Calculations on N<sub>2</sub>H<sub>4</sub>* → NH<sub>2</sub>NH* + H*, Ru(0001), 1.3 chd nm⁻² precoverage (1.59 nm² cell, chd: 1,3-cyclohexadiene) with rev-vdW-DF2 (remark: not checked against measurements; the search may have missed a lower arrangement of the layer) yield a reaction energy (each species adsorbed separately) of -0.84 eV.